First-principles data

According to r2SCAN, the (010) surface of Sr2InReO6 [P21/c] (8.6 Å film) has a maximum local spin moment of 1.073 Bohr magnetons.